First-principles data

At the r²SCAN level, LiAgS4O14 [P-1] shows an electron density-of-states effective mass of 15 m_e, an effective density of states in the conduction band at 300 K of 1.5e+21 cm⁻³, an energy separation to the next conduction band of 4.89 eV, an effective mass (holes) of 19 m_e, a DOS effective mass m*_DOS (holes) of 18 m_e and a 300 K effective density of valence-band states NV of 2e+21 cm⁻³.

According to r²SCAN, SrBePF [#129] has an electron density-of-states effective mass of 0.78 m_e, an effective density of states in the conduction band at 300 K of 1.7e+19 cm⁻³, an energy separation to the next conduction band of 0.17 eV, an effective mass (holes) of 0.53 m_e, a DOS effective mass m*_DOS (holes) of 3.2 m_e and a 300 K effective density of valence-band states NV of 1.5e+20 cm⁻³.

At the r²SCAN+rVV10 level, FrAlTe2 [#15] shows an electron density-of-states effective mass of 1.1 m_e, an effective density of states in the conduction band at 300 K of 2.9e+19 cm⁻³, an energy separation to the next conduction band of 0.69 eV, an effective mass (holes) of 1.2 m_e, a DOS effective mass m*_DOS (holes) of 2.0 m_e and a 300 K effective density of valence-band states NV of 7.2e+19 cm⁻³.

At the r²SCAN+rVV10 level, Cs4ScNp3S8 [#166] shows an electron density-of-states effective mass of 0.47 m_e, an effective density of states in the conduction band at 300 K of 8e+18 cm⁻³, a gap to the next-higher conduction band in the same spin channel of 0.01 eV, a spin splitting between the conduction band edges of 0.28 eV, an effective mass (holes) of 1.2 m_e and a DOS effective mass m*_DOS (holes) of 1.6 m_e.

At the r²SCAN+rVV10 level, CuGaTeSe [#9] shows an electron density-of-states effective mass of 0.084 m_e, an effective density of states in the conduction band at 300 K of 6.1e+17 cm⁻³, an energy separation to the next conduction band of 1.11 eV, an effective mass (holes) of 0.47 m_e, a DOS effective mass m*_DOS (holes) of 0.58 m_e and a 300 K effective density of valence-band states NV of 1.1e+19 cm⁻³.

According to r²SCAN+rVV10, CsKHgCl4 [#11] has an electron density-of-states effective mass of 0.70 m_e, an effective density of states in the conduction band at 300 K of 1.5e+19 cm⁻³, an energy separation to the next conduction band of 0.55 eV, an effective mass (holes) of 1.6 m_e, a DOS effective mass m*_DOS (holes) of 6.9 m_e and a 300 K effective density of valence-band states NV of 4.6e+20 cm⁻³.

According to r²SCAN, Fr2NaTlF6 [#225] has an electron density-of-states effective mass of 0.69 m_e, an effective density of states in the conduction band at 300 K of 1.4e+19 cm⁻³, an energy separation to the next conduction band of 4.57 eV, an effective mass (holes) of 15 m_e, a DOS effective mass m*_DOS (holes) of 30 m_e and a 300 K effective density of valence-band states NV of 4.1e+21 cm⁻³.

At the r²SCAN level, CaNb4O11 [#182] shows an electron density-of-states effective mass of 11 m_e, an effective density of states in the conduction band at 300 K of 9.3e+20 cm⁻³, an energy separation to the next conduction band of 0.00 eV, an effective mass (holes) of 2.9 m_e, a DOS effective mass m*_DOS (holes) of 3.6 m_e and a 300 K effective density of valence-band states NV of 1.7e+20 cm⁻³.

At the r²SCAN+rVV10 level, Li2PuBr6 [P-31c] shows an electron density-of-states effective mass of 15 m_e, an effective density of states in the conduction band at 300 K of 1.4e+21 cm⁻³, a gap to the next-higher conduction band in the same spin channel of 0.00 eV, a spin splitting between the conduction band edges of 1.15 eV, an effective mass (holes) of 2.5 m_e and a DOS effective mass m*_DOS (holes) of 1.7 m_e.

At the r²SCAN level, FeAsP [#10] shows an electron density-of-states effective mass of 2.3 m_e, an effective density of states in the conduction band at 300 K of 8.9e+19 cm⁻³, an energy separation to the next conduction band of 0.36 eV, an effective mass (holes) of 1.3 m_e, a DOS effective mass m*_DOS (holes) of 1.5 m_e and a 300 K effective density of valence-band states NV of 4.7e+19 cm⁻³.

At the r²SCAN+rVV10 level, K2PaNp2Se6 [#12] shows an electron density-of-states effective mass of 2.4 m_e, an effective density of states in the conduction band at 300 K of 9.5e+19 cm⁻³, a gap to the next-higher conduction band in the same spin channel of 0.03 eV, a DOS effective mass m*_DOS (holes) of 20 m_e, a 300 K effective density of valence-band states NV of 2.2e+21 cm⁻³ and a ΔE to next VB (same spin) of 0.58 eV.

At the r²SCAN+rVV10 level, Nb3SeBr7 [P3m1] shows an electron density-of-states effective mass of 7.1 m_e, an effective density of states in the conduction band at 300 K of 4.7e+20 cm⁻³, an energy separation to the next conduction band of 0.64 eV, an effective mass (holes) of 6.8 m_e, a DOS effective mass m*_DOS (holes) of 11 m_e and a 300 K effective density of valence-band states NV of 8.9e+20 cm⁻³.

According to r²SCAN+U, Y4Ni3MnO12 [#2] has an electron density-of-states effective mass of 1.6 m_e, an effective density of states in the conduction band at 300 K of 4.9e+19 cm⁻³, a gap to the next-higher conduction band in the same spin channel of 0.19 eV, a spin splitting between the conduction band edges of 1.23 eV, an effective mass (holes) of 1.2 m_e and a DOS effective mass m*_DOS (holes) of 1.1 m_e.

At the r²SCAN level, Ba2GdSbO6 [R-3] shows an electron density-of-states effective mass of 0.25 m_e, an effective density of states in the conduction band at 300 K of 3.1e+18 cm⁻³, a gap to the next-higher conduction band in the same spin channel of 0.64 eV, a spin splitting between the conduction band edges of 0.19 eV, an effective mass (holes) of 2.2 m_e and a DOS effective mass m*_DOS (holes) of 6.0 m_e.

According to r²SCAN+rVV10, C10H8O4 [#15] has an electron density-of-states effective mass of 4.4 m_e, an effective density of states in the conduction band at 300 K of 2.3e+20 cm⁻³, an energy separation to the next conduction band of 0.14 eV, an effective mass (holes) of 4.4 m_e, a DOS effective mass m*_DOS (holes) of 7.1 m_e and a 300 K effective density of valence-band states NV of 4.8e+20 cm⁻³.

According to r²SCAN, NiCr2Se4 [C2/m] has an electron density-of-states effective mass of 1.7 m_e, an effective density of states in the conduction band at 300 K of 5.4e+19 cm⁻³, a gap to the next-higher conduction band in the same spin channel of 0.20 eV, an effective mass (holes) of 0.82 m_e, a DOS effective mass m*_DOS (holes) of 1.1 m_e and a 300 K effective density of valence-band states NV of 3e+19 cm⁻³.

At the r²SCAN+rVV10 level, GdAtBr2 [#12] shows an electron density-of-states effective mass of 46 m_e, an effective density of states in the conduction band at 300 K of 7.8e+21 cm⁻³, a gap to the next-higher conduction band in the same spin channel of 0.02 eV, an effective mass (holes) of 1.7 m_e, a hole eff. mass (in-plane) of 2.1 m_e and a DOS effective mass m*_DOS (holes) of 2.1 m_e.

According to r²SCAN+U, TiTa2O6 [#136] has an electron density-of-states effective mass of 4.1 m_e, an effective density of states in the conduction band at 300 K of 2e+20 cm⁻³, a gap to the next-higher conduction band in the same spin channel of 0.15 eV, an effective mass (holes) of 8.0 m_e, a DOS effective mass m*_DOS (holes) of 12 m_e and a 300 K effective density of valence-band states NV of 1e+21 cm⁻³.

At the r²SCAN+rVV10 level, RbKBa2Br6 [R3] shows an electron density-of-states effective mass of 0.42 m_e, an effective density of states in the conduction band at 300 K of 6.8e+18 cm⁻³, an energy separation to the next conduction band of 0.99 eV, an effective mass (holes) of 12 m_e, a DOS effective mass m*_DOS (holes) of 9.4 m_e and a 300 K effective density of valence-band states NV of 7.2e+20 cm⁻³.

According to r²SCAN+U+rVV10, (NH4)2MnF6 [P63mc] has an electron density-of-states effective mass of 15 m_e, an effective density of states in the conduction band at 300 K of 1.5e+21 cm⁻³, a gap to the next-higher conduction band in the same spin channel of 0.00 eV, a spin splitting between the conduction band edges of 0.68 eV, an effective mass (holes) of 31 m_e and a DOS effective mass m*_DOS (holes) of 30 m_e.

At the r²SCAN+U level, Co2B2O5 [P-1] shows an electron density-of-states effective mass of 26 m_e, an effective density of states in the conduction band at 300 K of 3.3e+21 cm⁻³, a gap to the next-higher conduction band in the same spin channel of 0.05 eV, an effective mass (holes) of 11 m_e, a DOS effective mass m*_DOS (holes) of 9.4 m_e and a 300 K effective density of valence-band states NV of 7.2e+20 cm⁻³.

According to r²SCAN+rVV10, KLaGeS4 [P21] has an electron density-of-states effective mass of 1.9 m_e, an effective density of states in the conduction band at 300 K of 6.8e+19 cm⁻³, an energy separation to the next conduction band of 0.28 eV, an effective mass (holes) of 0.80 m_e, a DOS effective mass m*_DOS (holes) of 2.1 m_e and a 300 K effective density of valence-band states NV of 7.8e+19 cm⁻³.

At the r²SCAN level, PbAlIO6 [#149] shows an electron density-of-states effective mass of 0.59 m_e, an effective density of states in the conduction band at 300 K of 1.1e+19 cm⁻³, an energy separation to the next conduction band of 2.82 eV, an effective mass (holes) of 0.71 m_e, a DOS effective mass m*_DOS (holes) of 1.2 m_e and a 300 K effective density of valence-band states NV of 3.2e+19 cm⁻³.

According to r²SCAN+U, TlBiMnF6 [#163] has an electron density-of-states effective mass of 5.0 m_e, an effective density of states in the conduction band at 300 K of 2.8e+20 cm⁻³, a gap to the next-higher conduction band in the same spin channel of 0.00 eV, a spin splitting between the conduction band edges of 0.04 eV, an effective mass (holes) of 5.5 m_e and a DOS effective mass m*_DOS (holes) of 4.2 m_e.